Computed values

[Al(NCS)(H₂O)₅]2+ in water (octahedral, singlet, ligand bound by 1 N; ligand, in any protonation state: thiocyanate) was studied in ωB97M-V/SMD//B3LYP-D4 with no outer waters, where its Wiberg bond order of the Al–N bond to the ligand equals 0.50, its lowest Al–OH2 Wiberg bond index equals 0.35 and its max Wiberg BO for Al–aqua bonds equals 0.37.